DFT results

At the r2SCAN level, RbBa2TaO5 in Immm, No. 71 (+1.6% isotropic strain within the (010) plane) shows an E(ε) − E(0) of 5.697 meV atom⁻¹ and an average in-plane stress (σxx + σyy)/2 (tensile > 0) of 3.141 GPa. At the PET-OMat-S (machine-learned potential) level, BaSrPdAg in Amm2, No. 38 (+2% biaxial strain parallel to (001), zero out-of-plane strain) shows an E(ε) − E(0) of 4.799 meV atom⁻¹ and an average in-plane stress (σxx + σyy)/2 (tensile > 0) of 1.148 GPa. According to r2SCAN, ordered In0.25Ga0.75N in P-43m, No. 215 (uniaxially strained by +1% along [110]) has an E(ε) − E(0) of 0.910 meV atom⁻¹ and a uniaxial stress σ (positive in tension) of 2.410 GPa. At the r2SCAN level, cubic BaF2 in Fm-3m (+1.6% biaxial strain in the (110) plane) shows an E(ε) − E(0) of 2.477 meV atom⁻¹ and an average in-plane stress (σxx + σyy)/2 (tensile > 0) of 1.540 GPa. According to r2SCAN, NiPtAg2O4 in P2/m, No. 10 (uniaxially strained by -3% along [010]) has an E(ε) − E(0) of 8.282 meV atom⁻¹ and a uniaxial stress σ (positive in tension) of -7.002 GPa. According to SevenNet-l3i5 (machine-learned potential), Sr2CdO3 in Imm2, No. 44 (+2.4% biaxial strain parallel to (001), zero out-of-plane strain) has an E(ε) − E(0) of 10.86 meV atom⁻¹ and an average in-plane stress (σxx + σyy)/2 (tensile > 0) of 4.164 GPa. At the PBEsol level, InGa3P3As in R3m, No. 160 (-1.5% biaxial strain parallel to (0001), zero out-of-plane strain) shows an E(ε) − E(0) of 5.782 meV atom⁻¹ and an average in-plane stress (σxx + σyy)/2 (tensile > 0) of -2.905 GPa. According to r2SCAN, AlGaNP in P1 (+2.25% uniaxial strain along [100]) has an E(ε) − E(0) of 3.879 meV atom⁻¹ and a uniaxial stress σ (positive in tension) of 3.709 GPa.